{"formula": "InGaZnO4 quenched into the amorphous state at 3 K ps⁻¹", "case": "Ga atom (bonded to 4 O; 3.13 Å from the defect) at interstitial H (charge -1; as H on metal; nearest metals Zn at 1.7 Å, Zn at 1.9 Å, In at 2.2 Å, Ga at 2.7 Å and Ga at 3.1 Å)", "xc": "r2SCAN", "remark": "not checked against measurements; a learned potential made the glass; usually not the lowest form at this charge; includes a lasting rearrangement of the glass; without the cell's charged background, about 0.2 eV higher per unit of positive charge; with the core hole its sign may differ", "initial-state gallium 1s core-electron binding energy minus its mean value in the film without defects [eV]": -0.33, "ΔE_B(Ga 1s, initial state) with respect to the same site in the defect-free cell [eV]": 0.11}
{"formula": "am-Ga2O3", "case": "Ga atom (bonded to 5 O; to 4 O without the defect; 3.77 Å from the defect) at an O vacancy holding one H (charge +1; as H on metal; the missing O was bonded to 3 Ga; nearest metals Ga at 1.7 Å, Ga at 1.9 Å, Ga at 2.1 Å, Ga at 3.3 Å and Ga at 3.4 Å)", "xc": "r2SCAN", "remark": "not checked against measurements; a learned potential made the glass; without the cell's charged background, about 0.2 eV higher per unit of positive charge; with the core hole its sign may differ", "initial-state gallium 1s core-electron binding energy minus its mean value in the film without defects [eV]": 0.12, "ΔE_B(Ga 1s, initial state) with respect to the same site in the defect-free cell [eV]": -0.17}